Relaxed structures from a DFT study of these cases:
- an O vacancy with added H near the interface of SiO2 on the polar faces of GaN
- an O vacancy near the interface of SiO2 on the polar faces of GaN

They can include metastable forms and reference structures, such as a clean host or a free molecule. Learned potentials proposed many of the starting structures, and made any amorphous part.

A periodic cell (Ga79H7N75O72Si33, charge +3), relaxed in HSE06:
266
Lattice="11.4786 0 0 -0.4415 11.4701 0 0.483 -0.349 25.1699" pbc="T T T"
N 8.494 7.241 0.504
N 2.34 8.878 0.467
N 4.637 11.149 0.624
N 9.425 4.217 0.718
N 3.265 5.763 0.738
N 5.444 8.049 0.705
N 6.287 4.914 0.765
N 0.161 6.508 0.75
N 1.928 0.484 0.881
N 10.356 1.221 0.929
N 7.242 1.958 0.918
N 1.053 3.497 0.881
N 10.749 9.596 0.851
N 7.761 10.391 0.862
N 4.153 2.752 0.991
Ga 4.113 9.385 1.231
Ga 8.055 5.468 1.263
Ga 1.924 7.09 1.283
Ga 10.292 7.766 1.258
Ga 7.237 8.582 1.324
Ga 1.067 10.115 1.342
Ga 6.8 0.147 1.399
Ga 3.762 0.913 1.364
Ga 9.02 2.466 1.45
Ga 11.164 4.767 1.384
Ga 5.039 6.236 1.381
Ga 0.604 1.732 1.52
Ga 5.925 3.217 1.537
Ga 2.807 4.026 1.454
Ga 9.494 10.922 1.507
N 4.138 9.344 3.241
N 8.109 5.521 3.268
N 5.035 6.282 3.331
N 1.947 7.072 3.274
N 10.297 7.802 3.263
N 7.239 8.562 3.288
N 1.068 10.093 3.312
N 6.802 0.147 3.367
N 3.726 0.915 3.354
N 0.629 1.703 3.447
N 9.002 2.462 3.411
N 2.816 4.004 3.396
N 11.193 4.749 3.351
N 9.464 10.873 3.438
N 5.923 3.215 3.456
Ga 0.168 6.551 3.903
Ga 8.552 7.284 3.934
Ga 5.466 8.076 3.917
Ga 2.399 8.839 3.935
Ga 1.96 0.404 3.968
Ga 10.334 1.194 4.034
Ga 7.244 1.924 4.018
Ga 4.14 2.703 3.997
Ga 1.048 3.498 4.005
Ga 9.418 4.263 3.969
Ga 6.368 5.021 3.978
Ga 3.267 5.799 3.95
Ga 10.784 9.565 3.951
Ga 7.684 10.338 3.973
Ga 4.596 11.105 3.96
N 1.951 0.404 5.942
N 9.422 4.254 5.939
N 6.365 5.015 5.941
N 3.286 5.787 5.915
N 0.184 6.546 5.901
N 8.557 7.29 5.915
N 5.487 8.067 5.907
N 2.408 8.842 5.92
N 10.793 9.577 5.924
N 7.692 10.337 5.946
N 4.607 11.106 5.938
N 10.341 1.178 6.001
N 7.239 1.93 5.969
N 4.147 2.709 5.959
N 1.055 3.479 5.956
Ga 3.718 0.912 6.535
Ga 2.825 4.006 6.522
Ga 11.197 4.754 6.508
Ga 1.962 7.053 6.503
Ga 10.316 7.807 6.524
Ga 1.067 10.098 6.545
Ga 6.817 0.144 6.566
Ga 0.645 1.688 6.562
Ga 8.998 2.461 6.555
Ga 5.925 3.229 6.553
Ga 8.111 5.523 6.59
Ga 5.052 6.289 6.552
Ga 7.246 8.562 6.567
Ga 4.179 9.328 6.554
Ga 9.462 10.839 6.553
N 6.833 0.143 8.541
N 3.721 0.915 8.502
N 8.994 2.443 8.514
N 5.923 3.228 8.522
N 2.814 4.014 8.48
N 11.194 4.742 8.471
N 5.07 6.278 8.539
N 1.991 7.055 8.485
N 10.311 7.807 8.505
N 1.072 10.103 8.55
N 9.482 10.823 8.538
N 0.665 1.686 8.57
N 8.103 5.512 8.577
N 7.259 8.562 8.556
N 4.201 9.325 8.557
Ga 0.191 6.535 8.965
Ga 10.327 1.167 9.05
Ga 7.226 1.94 9.148
Ga 4.134 2.729 9.059
Ga 1.062 3.519 9.095
Ga 9.436 4.22 9.125
Ga 3.318 5.755 9.113
Ga 2.415 8.845 9.074
Ga 4.618 11.145 9.111
Ga 1.998 0.399 9.159
Ga 6.34 4.984 9.232
Ga 8.561 7.287 9.201
Ga 5.527 8.028 9.198
Ga 10.8 9.55 9.174
Ga 7.713 10.339 9.182
N 0.265 6.545 10.886
N 10.362 1.158 11.004
N 4.072 2.764 10.96
N 7.196 1.931 11.126
N 1.012 3.526 11.117
N 9.438 4.183 11.078
N 3.313 5.765 11.107
N 2.449 8.843 11.113
N 4.589 11.158 11.09
N 8.563 7.264 11.213
N 5.538 8.04 11.239
N 10.846 9.482 11.226
N 7.773 10.356 11.165
N 2.016 0.417 11.274
N 6.283 4.952 11.263
Ga 1.997 7.037 11.342
Ga 0.632 1.705 11.391
Ga 4.231 9.361 11.485
Ga 11.165 4.838 11.607
Ga 9.566 10.854 11.639
Ga 3.832 1.051 11.747
Ga 8.994 2.402 11.681
Ga 5.8 3.118 11.726
Ga 10.381 7.617 11.671
Ga 6.829 0.144 11.763
Ga 2.808 3.994 11.785
Ga 8.087 5.428 11.769
Ga 7.304 8.6 11.925
Ga 1.133 10.06 11.859
Ga 5.006 6.268 11.974
O 10.738 5.994 13.081
O 4.886 1.944 13.247
H 2.761 3.901 13.31
O 8.951 1.81 13.402
O 10.773 -0.07 13.457
O 8.282 5.185 13.545
O 6.008 11.108 13.454
O 7.315 8.857 13.75
O 1.278 9.856 13.674
O 4.772 6.296 13.784
H 10.972 10.813 13.905
Si 9.687 5.492 14.24
Si 9.649 0.814 14.408
Si 6.903 10.245 14.464
O 2.962 7.933 14.613
Si 4.966 2.376 14.832
O 6.026 3.617 14.804
H 0.467 7.745 14.767
Si 1.553 8.735 14.831
O 10.226 4.154 14.937
O 8.239 11.1 14.883
Si 3.816 6.589 15.048
O 2.74 5.361 15.249
O 9.629 6.737 15.264
O 3.518 2.81 15.386
O 10.487 1.574 15.54
O 0.98 3.295 15.73
O 5.529 1.204 15.836
O 5.983 10.176 15.842
Si 2.463 3.915 15.946
O 7.245 5.941 15.897
Si 10.877 3.107 15.972
Si 6.707 4.403 16.059
O 1.58 9.474 16.269
Si 8.461 6.939 16.351
O 4.592 6.814 16.486
O 8.21 8.541 16.52
Si 5.639 -0.168 16.646
O 7.877 3.438 16.604
O 10.563 9.823 16.734
O 5.536 4.499 17.176
Si 9.078 9.634 17.348
O 3.843 10.859 17.407
O 10.273 3.302 17.479
O 2.569 4.096 17.517
Si 0.522 9.54 17.483
O 8.248 11.029 17.471
Si 5.153 5.962 17.789
O 8.991 6.461 17.794
Si 8.713 3.268 17.985
O 6.311 0.054 18.326
O 0.503 8.123 18.266
O 0.893 10.758 18.495
O 6.494 6.46 18.597
Si 7.979 0.3 18.708
O 8.304 1.853 18.665
Si 2.678 4.846 18.927
O 3.985 5.807 18.882
O 9.341 9.221 18.885
Si 4.623 -0.234 18.963
Si 8.019 6.001 19.01
O 8.248 4.387 19.055
O 1.375 5.758 19.215
O 4.097 1.212 19.357
Si 0.922 7.266 19.586
Si 1.106 -0.177 20.026
O 2.86 3.636 19.961
O 3.924 10.037 19.984
O 7.948 11.055 20.09
O 1.668 1.327 20.24
O 2.22 7.992 20.22
Si 9.304 10.131 20.233
Si 3.102 2.102 20.345
O 10.56 11.151 20.345
O 8.501 6.668 20.381
O 11.132 7.19 20.596
Si 2.764 9.319 20.951
O 1.534 10.369 21.018
Si 9.665 7.407 21.24
O 9.326 9.001 21.363
O 3.907 2.197 21.723
O 5.398 0.09 22.322
O 3.226 8.925 22.441
Si 4.849 1.504 22.831
O 9.596 6.803 22.751
O 5.714 8.996 23.425
O 4.972 4.545 23.501
O 11.065 4.672 23.546
O 1.158 7.663 23.545
O 6.05 2.287 23.581
O 9.848 2.271 23.627
O 2.368 5.049 23.589
O 8.396 4.447 23.662
O 6.978 6.601 23.668
O 7.826 -0.219 23.815
O 1.172 1.192 23.757
O 4.273 6.961 23.836
Si 2.333 8.703 23.813
O 8.331 8.673 23.841
Ga 5.64 10.74 23.783
O 9.947 10.681 23.843
Si 8.532 7.084 23.936
O 1.712 10.212 23.895
O 3.754 1.024 23.988
Ga 6.636 4.045 23.977
Ga 0.814 5.913 23.957
Ga 10.901 0.921 24.124
Si 9.831 3.807 24.059
Si 3.813 5.415 24.109
Si 5.746 7.596 24.105
Si 2.358 0.286 24.294
Si 8.482 10.201 24.262
H 1.548 3.093 25.029
H 11.181 9.371 25.006
H 7.7 1.575 25.063
H 4.72 2.423 25.147

A periodic cell (Ga79H7N75O72Si33, charge +1), relaxed in HSE06:
266
Lattice="11.4786 0 0 -0.4415 11.4701 0 0.483 -0.349 25.1699" pbc="T T T"
N 2.308 8.877 0.443
N 8.469 7.232 0.509
N 4.604 11.145 0.609
N 9.391 4.21 0.709
N 6.258 4.909 0.748
N 3.234 5.761 0.719
N 0.128 6.504 0.729
N 5.423 8.043 0.69
N 10.718 9.592 0.834
N 1.897 0.485 0.861
N 10.322 1.216 0.916
N 7.208 1.953 0.906
N 1.02 3.495 0.859
N 7.73 10.381 0.852
N 4.123 2.749 0.974
Ga 4.083 9.378 1.212
Ga 8.023 5.461 1.261
Ga 1.891 7.089 1.262
Ga 10.264 7.763 1.252
Ga 7.21 8.575 1.322
Ga 1.037 10.115 1.323
Ga 6.768 0.14 1.386
Ga 3.729 0.91 1.351
Ga 8.987 2.459 1.44
Ga 2.775 4.023 1.434
Ga 11.132 4.764 1.367
Ga 5.009 6.233 1.365
Ga 0.572 1.73 1.503
Ga 5.893 3.215 1.526
Ga 9.463 10.917 1.495
N 1.911 7.074 3.247
N 10.262 7.803 3.246
N 4.105 9.344 3.218
N 3.692 0.916 3.336
N 11.158 4.749 3.328
N 8.073 5.522 3.257
N 5.002 6.284 3.309
N 7.205 8.563 3.28
N 1.033 10.097 3.287
N 6.768 0.146 3.351
N 0.595 1.704 3.426
N 8.966 2.462 3.395
N 5.886 3.218 3.442
N 2.78 4.005 3.371
N 9.43 10.872 3.421
Ga 3.231 5.801 3.933
Ga 0.132 6.551 3.893
Ga 8.521 7.286 3.932
Ga 5.429 8.077 3.911
Ga 2.363 8.841 3.919
Ga 10.752 9.566 3.941
Ga 4.559 11.104 3.95
Ga 1.925 0.404 3.959
Ga 10.301 1.194 4.022
Ga 7.207 1.925 4.008
Ga 4.1 2.707 3.989
Ga 1.013 3.501 3.993
Ga 9.386 4.265 3.959
Ga 6.331 5.026 3.971
Ga 7.651 10.34 3.969
N 1.913 0.408 5.921
N 4.102 2.718 5.944
N 1.015 3.487 5.933
N 9.385 4.261 5.916
N 6.324 5.028 5.925
N 3.248 5.793 5.881
N 0.141 6.55 5.871
N 8.524 7.297 5.903
N 5.446 8.074 5.889
N 2.369 8.85 5.885
N 10.761 9.581 5.9
N 7.659 10.344 5.934
N 4.568 11.111 5.921
N 10.306 1.182 5.977
N 7.199 1.936 5.952
Ga 3.676 0.917 6.528
Ga 8.966 2.469 6.539
Ga 5.882 3.241 6.537
Ga 2.779 4.024 6.523
Ga 11.159 4.763 6.508
Ga 1.921 7.06 6.487
Ga 10.288 7.816 6.529
Ga 1.032 10.1 6.548
Ga 6.778 0.148 6.558
Ga 0.609 1.696 6.557
Ga 8.074 5.529 6.584
Ga 5.002 6.298 6.552
Ga 7.206 8.566 6.559
Ga 4.13 9.331 6.553
Ga 9.437 10.841 6.55
N 1.942 7.063 8.42
N 6.794 0.153 8.529
N 3.678 0.923 8.488
N 0.626 1.696 8.539
N 8.959 2.457 8.482
N 5.877 3.249 8.493
N 2.762 4.044 8.466
N 11.149 4.749 8.455
N 5.011 6.296 8.523
N 10.284 7.826 8.492
N 7.218 8.57 8.536
N 4.146 9.331 8.536
N 1.036 10.109 8.526
N 9.465 10.828 8.519
N 8.061 5.521 8.559
Ga 10.291 1.178 9.05
Ga 4.079 2.753 9.027
Ga 0.174 6.546 8.989
Ga 7.193 1.969 9.108
Ga 1.015 3.525 9.104
Ga 9.397 4.228 9.127
Ga 2.349 8.814 9.111
Ga 4.569 11.141 9.093
Ga 1.945 0.401 9.161
Ga 6.285 5.011 9.215
Ga 3.238 5.806 9.156
Ga 8.538 7.3 9.183
Ga 5.476 8.046 9.191
Ga 10.787 9.561 9.217
Ga 7.702 10.347 9.153
N 4.018 2.786 10.917
N 0.231 6.538 10.86
N 10.307 1.179 10.973
N 7.158 1.968 11.073
N 0.958 3.526 11.119
N 9.38 4.189 11.078
N 3.245 5.814 11.09
N 2.375 8.829 11.052
N 7.76 10.377 11.121
N 4.562 11.161 11.093
N 1.966 0.439 11.236
N 6.23 4.981 11.234
N 8.534 7.288 11.174
N 5.488 8.075 11.225
N 10.858 9.496 11.268
Ga 0.565 1.703 11.43
Ga 4.115 9.355 11.467
Ga 6.829 0.162 11.585
Ga 11.116 4.87 11.587
Ga 3.767 1.068 11.681
Ga 8.959 2.403 11.711
Ga 5.747 3.147 11.668
Ga 2.76 4.047 11.748
Ga 8.039 5.457 11.742
Ga 10.374 7.619 11.662
Ga 9.568 10.876 11.745
Ga 1.899 7.04 11.756
Ga 7.274 8.618 11.848
Ga 1.174 10.082 11.948
Ga 4.927 6.292 11.959
O 10.626 6.016 13.062
O 4.884 2.013 13.172
H 2.748 3.939 13.275
H 1.651 7.092 13.273
O 6.593 -0.184 13.433
O 10.674 -0.091 13.39
O 8.833 1.815 13.426
O 8.157 5.299 13.529
O 2.116 10.117 13.565
O 7.341 8.983 13.651
O 4.766 6.375 13.787
H 6.077 0.506 13.884
Si 9.577 5.535 14.226
Si 9.685 0.784 14.334
Si 6.973 10.258 14.532
Si 4.818 2.369 14.788
O 10.059 4.169 14.916
O 5.997 3.475 14.959
O 3.193 8.1 14.978
Si 2.594 9.611 15.046
O 8.212 11.168 15.014
Si 3.915 6.656 15.134
O 3.4 2.897 15.297
O 2.772 5.485 15.297
O 9.579 6.757 15.285
O 10.534 1.619 15.432
O 5.121 0.933 15.483
O 5.817 10.08 15.635
O 0.905 3.504 15.659
Si 10.826 3.146 15.903
Si 2.409 4.033 15.915
O 7.345 5.721 16.041
Si 4.398 10.843 15.98
O 1.397 9.628 16.137
Si 6.729 4.207 16.218
Si 8.472 6.853 16.446
O 4.776 6.705 16.545
O 8.125 8.439 16.642
O 7.845 3.179 16.744
O 10.415 9.832 16.847
O 5.578 4.366 17.343
O 10.302 3.291 17.443
Si 0.445 9.596 17.436
O 2.581 4.098 17.491
Si 8.95 9.571 17.495
O 4.125 10.793 17.557
O 7.999 10.862 17.706
Si 5.24 5.867 17.879
O 9.078 6.403 17.87
Si 8.796 3.12 18.066
O 0.547 8.176 18.232
O 0.872 10.798 18.457
O 6.579 6.351 18.699
O 8.579 1.73 18.834
Si 2.691 4.839 18.908
O 4.022 5.77 18.924
Si 7.961 0.249 19.01
O 9.321 9.117 19.005
Si 4.832 -0.184 19.079
O 8.339 4.29 19.098
O 1.411 5.792 19.146
Si 8.115 5.899 19.077
O 6.372 0.264 19.155
O 3.958 1.157 19.315
Si 0.969 7.297 19.54
O 2.815 3.628 19.945
Si 1.148 -0.177 20.005
O 4.002 10.036 20.046
O 2.258 8.006 20.204
O 1.601 1.353 20.276
Si 3.065 2.083 20.309
Si 9.391 10.049 20.339
O 8.095 11.005 20.346
O 10.644 11.06 20.4
O 8.593 6.56 20.458
O 11.207 7.143 20.59
Si 2.826 9.336 20.929
O 1.61 10.396 20.991
Si 9.758 7.335 21.279
O 9.458 8.916 21.466
O 3.897 2.198 21.686
O 5.349 0.077 22.337
O 3.21 8.912 22.45
Si 4.814 1.506 22.808
O 9.657 6.755 22.812
O 5.724 8.987 23.413
O 4.942 4.525 23.493
O 1.112 7.668 23.539
O 6.025 2.278 23.564
O 9.794 2.251 23.628
O 8.375 4.434 23.648
O 11.071 4.612 23.552
O 2.345 5.072 23.566
O 6.981 6.59 23.656
O 7.798 -0.229 23.818
O 1.131 1.202 23.751
O 4.281 6.947 23.818
Si 2.289 8.712 23.788
O 8.328 8.655 23.837
Ga 5.612 10.73 23.772
O 9.919 10.671 23.839
Ga 0.777 5.911 23.937
Si 8.537 7.069 23.937
O 1.67 10.221 23.875
O 3.708 1.052 23.97
Ga 6.612 4.032 23.961
Ga 10.864 0.911 24.108
Si 9.803 3.789 24.054
Si 3.792 5.415 24.091
Si 5.746 7.587 24.089
Si 2.323 0.295 24.273
Si 8.454 10.187 24.252
H 1.51 3.088 25.007
H 11.146 9.365 24.989
H 7.667 1.569 25.052
H 4.692 2.417 25.13

A periodic cell (Ga79H7N75O72Si33, net moment 1 μB), relaxed in HSE06:
266
Lattice="11.4786 0 0 -0.4415 11.4701 0 0.483 -0.349 25.1699" pbc="T T T"
N 2.303 8.886 0.436
N 8.466 7.245 0.507
N 4.602 11.154 0.592
N 9.388 4.223 0.696
N 6.255 4.921 0.734
N 3.229 5.772 0.71
N 0.122 6.516 0.72
N 5.42 8.054 0.681
N 1.899 0.5 0.846
N 1.018 3.51 0.846
N 10.717 9.605 0.822
N 7.729 10.391 0.834
N 10.321 1.227 0.901
N 7.205 1.966 0.885
N 4.119 2.764 0.955
Ga 4.081 9.389 1.209
Ga 3.731 0.925 1.343
Ga 8.02 5.473 1.261
Ga 1.886 7.098 1.261
Ga 10.262 7.777 1.253
Ga 7.206 8.588 1.321
Ga 1.033 10.131 1.32
Ga 6.767 0.154 1.373
Ga 8.984 2.472 1.429
Ga 2.772 4.036 1.432
Ga 11.128 4.777 1.364
Ga 5.005 6.243 1.361
Ga 0.571 1.746 1.492
Ga 5.889 3.228 1.514
Ga 9.461 10.929 1.487
N 8.07 5.542 3.248
N 1.907 7.091 3.235
N 10.26 7.822 3.238
N 4.101 9.362 3.202
N 6.765 0.167 3.328
N 3.692 0.937 3.316
N 11.155 4.77 3.317
N 4.997 6.301 3.297
N 7.202 8.581 3.268
N 1.031 10.116 3.275
N 0.594 1.726 3.408
N 8.963 2.485 3.376
N 5.883 3.238 3.423
N 2.778 4.025 3.362
N 9.428 10.891 3.407
Ga 1.925 0.426 3.949
Ga 3.227 5.822 3.937
Ga 0.131 6.572 3.895
Ga 8.517 7.307 3.932
Ga 5.424 8.094 3.908
Ga 2.361 8.857 3.916
Ga 10.75 9.586 3.941
Ga 4.557 11.124 3.942
Ga 10.299 1.218 4.009
Ga 7.204 1.946 3.998
Ga 4.101 2.726 3.985
Ga 1.01 3.522 3.989
Ga 9.383 4.285 3.956
Ga 6.325 5.045 3.97
Ga 7.645 10.361 3.959
N 1.915 0.435 5.897
N 7.195 1.964 5.931
N 4.104 2.744 5.929
N 1.013 3.515 5.921
N 9.385 4.29 5.905
N 6.319 5.054 5.913
N 3.243 5.824 5.878
N 0.14 6.578 5.864
N 8.521 7.325 5.895
N 5.442 8.096 5.87
N 2.367 8.868 5.868
N 10.759 9.606 5.893
N 7.649 10.371 5.907
N 4.564 11.135 5.896
N 10.303 1.215 5.95
Ga 3.679 0.941 6.527
Ga 0.609 1.719 6.545
Ga 8.958 2.496 6.533
Ga 5.884 3.267 6.542
Ga 2.781 4.05 6.519
Ga 11.16 4.793 6.512
Ga 1.916 7.088 6.508
Ga 10.286 7.838 6.533
Ga 1.043 10.127 6.536
Ga 9.423 10.877 6.524
Ga 6.769 0.177 6.554
Ga 8.068 5.555 6.58
Ga 5.001 6.326 6.564
Ga 7.195 8.597 6.555
Ga 4.129 9.356 6.551
N 2.768 4.073 8.449
N 1.928 7.096 8.442
N 6.784 0.187 8.5
N 3.684 0.954 8.469
N 0.626 1.721 8.509
N 8.95 2.495 8.463
N 5.886 3.281 8.489
N 11.155 4.788 8.452
N 8.057 5.552 8.543
N 5.01 6.328 8.522
N 10.28 7.856 8.5
N 7.2 8.609 8.514
N 4.143 9.357 8.498
N 1.057 10.145 8.497
N 9.442 10.882 8.471
Ga 10.286 1.223 9.029
Ga 4.087 2.781 9.022
Ga 0.172 6.571 9.036
Ga 1.958 0.436 9.148
Ga 7.19 1.986 9.128
Ga 1.023 3.547 9.088
Ga 9.399 4.261 9.124
Ga 10.782 9.643 9.124
Ga 7.681 10.389 9.148
Ga 4.567 11.148 9.123
Ga 6.285 5.044 9.231
Ga 3.239 5.835 9.161
Ga 8.499 7.334 9.156
Ga 5.45 8.096 9.23
Ga 2.379 8.855 9.151
N 10.304 1.235 10.941
N 4.032 2.829 10.903
N 0.172 6.575 10.948
N 9.393 4.225 11.049
N 7.17 1.996 11.084
N 0.981 3.536 11.062
N 3.233 5.843 11.088
N 2.384 8.863 11.063
N 10.833 9.618 11.132
N 7.747 10.416 11.088
N 4.56 11.195 11.05
N 1.977 0.469 11.232
N 8.523 7.33 11.16
N 5.493 8.094 11.196
N 6.256 5.016 11.255
Ga 0.569 1.726 11.413
Ga 10.331 7.813 11.404
Ga 11.14 4.835 11.64
Ga 6.787 0.19 11.675
Ga 3.808 1.094 11.652
Ga 8.96 2.447 11.712
Ga 5.761 3.173 11.677
Ga 2.761 4.07 11.737
Ga 9.525 10.944 11.696
Ga 8.08 5.487 11.756
Ga 1.904 7.093 11.775
Ga 7.24 8.671 11.849
Ga 4.134 9.406 11.847
Ga 1.14 10.101 11.846
Ga 4.933 6.347 11.932
O 4.853 2.066 13.162
O 10.684 -0.078 13.332
H 2.706 3.953 13.261
H 1.696 7.07 13.297
O 6.582 -0.133 13.427
O 8.97 1.924 13.45
O 11.039 5.383 13.361
O 8.367 5.268 13.511
O 7.393 8.995 13.648
O 1.564 9.903 13.658
O 4.74 6.359 13.782
Si 9.726 0.79 14.319
Si 9.757 5.329 14.311
Si 6.968 10.363 14.389
Si 4.872 2.393 14.759
O 6.067 3.482 14.938
O 3.164 8.059 15.048
Si 2.26 9.352 14.951
O 8.242 11.19 14.982
Si 3.917 6.598 15.137
H 3.45 10.5 15.129
O 3.431 2.915 15.258
O 9.878 4.058 15.287
O 2.746 5.469 15.325
O 9.719 6.659 15.275
O 10.611 1.518 15.475
O 5.901 10.103 15.635
O 5.155 1.063 15.654
O 0.887 3.463 15.742
Si 2.407 3.993 15.908
Si 10.831 3.02 16.043
O 7.427 5.653 16.039
Si 4.649 10.992 16.044
Si 6.799 4.151 16.227
O 1.452 9.579 16.292
Si 8.589 6.761 16.416
O 4.793 6.663 16.537
O 8.204 8.338 16.64
O 7.839 3.081 16.831
O 10.428 9.805 16.861
O 5.618 4.328 17.326
O 2.641 4.043 17.483
Si 8.954 9.51 17.485
Si 0.413 9.563 17.526
O 4.101 10.72 17.511
O 10.334 3.049 17.609
O 7.981 10.786 17.719
Si 5.277 5.82 17.863
O 9.141 6.308 17.871
Si 8.79 3.011 18.148
O 0.519 8.14 18.305
O 0.84 10.778 18.517
O 6.617 6.302 18.686
O 8.499 1.642 18.939
Si 2.726 4.794 18.888
O 4.061 5.72 18.92
Si 7.921 0.146 19.032
O 9.351 9.08 19.003
Si 4.778 -0.249 19.056
O 6.327 0.146 19.136
O 8.362 4.226 19.145
O 1.439 5.745 19.118
Si 8.15 5.835 19.066
O 3.92 1.101 19.276
Si 0.971 7.222 19.571
O 2.804 3.584 19.934
O 3.922 9.988 20.023
Si 1.109 -0.206 20.065
O 2.253 7.929 20.249
O 1.608 1.306 20.342
Si 3.066 2.044 20.299
Si 9.382 9.994 20.347
O 8.038 10.88 20.365
O 10.592 11.062 20.432
O 8.605 6.518 20.451
O 11.223 7.029 20.626
Si 2.784 9.284 20.949
O 1.542 10.313 21.024
Si 9.769 7.271 21.285
O 9.508 8.858 21.462
O 3.944 2.179 21.641
O 5.348 0.059 22.331
O 3.209 8.9 22.465
Si 4.831 1.497 22.792
O 9.652 6.725 22.826
O 5.732 8.984 23.395
O 6.042 2.275 23.538
O 4.929 4.509 23.493
O 11.076 4.608 23.541
O 1.098 7.68 23.539
O 9.794 2.256 23.615
O 8.371 4.427 23.631
O 2.341 5.087 23.552
O 1.13 1.209 23.734
O 6.983 6.593 23.655
O 7.799 -0.229 23.797
O 4.29 6.941 23.806
Si 2.278 8.719 23.8
O 8.339 8.66 23.815
Ga 5.613 10.723 23.771
O 9.919 10.679 23.819
O 3.704 1.07 23.942
Ga 0.77 5.919 23.934
Si 8.535 7.075 23.941
O 1.672 10.234 23.866
Si 9.801 3.794 24.044
Ga 6.609 4.033 23.953
Ga 10.864 0.919 24.099
Si 3.789 5.417 24.086
Si 5.748 7.59 24.084
Si 8.457 10.192 24.238
Si 2.324 0.309 24.262
H 7.665 1.585 25.031
H 1.508 3.109 24.994
H 11.144 9.374 24.977
H 4.676 2.435 25.11
